First-principles data

crystal & space group & case & experiment & method & remark & theoretical energy gap [eV] \\
\hline
ZrVSb & I4/mmm, tetragonal & - & - & HSE06 & - & 0.00 \\
Cu2TiSe2Te & Imm2 & -1.5% biaxial strain in the (001) plane & - & PBEsol & - & 0.19 \\
RhMn₃Ag₂ & Amm2, orthorhombic & - & - & HISS & not the ground state & 0.00 \\
In₅PSb₄ & I4̄, tetragonal & pressure: 3 GPa & - & BEEF-vdW & - & 0.00 \\
Fr₄K₂ICl₅ & P3̄m1, trigonal & pressure: 2 GPa & - & HSE06 & - & 4.49 \\
RbKP₆ & I422, tetragonal & - & - & GW (G₀W₀@r2SCAN) & - & 2.79 \\
Pt₃TeS₃Se₂ & P3m1, trigonal & biaxial ε_∥ = -3%, (0001) plane & - & rev-vdW-DF2 & - & 0.00 \\
Cu₇Al & I4/mmm, tetragonal & - & - & r²SCAN & - & 0.00 \\
Rb₂GeBr₂I₂ & I4/mmm, tetragonal & biaxial ε_∥ = -1%, (001) plane & - & LAK & - & 1.50 \\
AgCuCl6 & R-3 & at 4.5 GPa & - & LDA & - & 0.00 \\
Zr2Si & P4/nmm & - & Zr2Si (tetragonal, I4/mcm): band gap 0 eV (metallic, no gap) & HSE12s & - & 0.00 \\
LaAg₂O₄ & I4₁/a, tetragonal & +1.5% biaxial strain in (001), no Poisson relaxation & - & HSE06 & - & 0.00 \\
C₁₀H₃₄N₄Rb₂O₂₂P₄ & P1̄, triclinic & - & - & DD-r2SCANH & - & 7.73 \\
Ta₅W₄Mo & P4/mmm, tetragonal & - & - & HISS & - & 0.00 \\
Pb4GaNbO8 & Cmmm & at 2 GPa & - & PBEsol & - & 1.63 \\
BaSr₂AlO₄F & I4/mcm, tetragonal & -2.4% biaxial strain in (110), no Poisson relaxation & - & DD-PBE0 & - & 7.43 \\